First-principles data

non-crystalline MgAl2O4, reaction Al-O + HF → Al-F + H-O of one molecule with one Al-O bond, lowest among the bonds of this kind examined by r2SCAN on r2SCAN+rVV10 geometries (remark: the same calculation in r2SCAN+rVV10 missed its lab check on reaction energies; a learned potential made the glass; the search is unsure in glasses with a metal; the attacked bond doesn't fully break; includes a lasting rearrangement of the glass) => reaction energy ΔE referenced to the isolated molecule and the bare glass, negative if favorable -2.01 eV
the reaction CH3CH2OH* → CH3CH2O* + H* on Mo(110) precovered with 1.1 PhMe per nm², 1.75 nm² cell by rev-vdW-DF2 (remark: not checked against measurements) => reaction energy E_rxn, non-interacting separate adsorbates -1.65 eV
elementary step Hf(NH)F2* → Hf(NH)F* + F* at the Hf/N-terminated (100) surface of HfN by RPBE//rev-vdW-DF2 (remark: this method puts whole depositions too far uphill) => reaction energy E_rxn, non-interacting separate adsorbates 0.13 eV
surface reaction SiH2(CH3)2_ads → SiH(CH3)2_ads + H_ads on single-crystal W(110) by rev-vdW-DF2 (remark: not checked against measurements) => reaction energy E_rxn, non-interacting separate adsorbates -0.24 eV